Computed values

Compound & Symmetry & System & Functional & Remark & Result \\
\hline
NbTiSr$_2$O$_6$ & I4/m & +3% strain along [110], no Poisson relaxation & r²SCAN & - & mean distance to the nearest neighbour 2.142 Å; shortest distance from Nb to its first shell of neighbours 1.999 Å; longest distance from Nb to its first shell of neighbours 2.046 Å \\
TaInSe$_4$ & P2/c & +2% strain along [100], no Poisson relaxation & r²SCAN & - & mean distance to the nearest neighbour 2.562 Å; shortest distance from In to its first shell of neighbours 2.687 Å; longest distance from In to its first shell of neighbours 2.880 Å \\
Y6InSnC2 & Fm-3m & on the lattice of Y6SnGeC2 & r²SCAN & - & mean distance to the nearest neighbour 2.626 Å; mean distance from the In site to its 12 nearest neighbours 3.430 Å \\
Ta2O5 & Pmmn & - & r²SCAN & doubtful: two programs disagree under PBEsol & mean distance to the nearest neighbour 1.902 Å; shortest distance from O to its first shell of neighbours 1.860 Å \\
TiNbVBi & I4/mmm & +1% biaxial strain in the (100) plane, other dimensions held & r²SCAN & - & mean distance to the nearest neighbour 2.806 Å; shortest distance from Bi to its first shell of neighbours 2.968 Å; longest distance from Bi to its first shell of neighbours 3.023 Å \\
YMg3 & P63/mmc & on the lattice of YAl3 & r²SCAN & - & mean distance to the nearest neighbour 2.895 Å; mean distance from the Mg site to its 12 nearest neighbours 3.026 Å \\
ZrMg$_2$O$_4$ & Pbam & keeping the Mg$_2$TiO$_4$ lattice & PBEsol & - & mean distance to the nearest neighbour 2.002 Å; mean distance from the Zr site to its 6 nearest neighbours 2.052 Å \\
MgGe$_2$ & R$\bar{3}$m & keeping the MgSi$_2$ lattice & r²SCAN & - & mean distance to the nearest neighbour 2.567 Å; mean distance from the Ge site to its 3 nearest neighbours 2.449 Å \\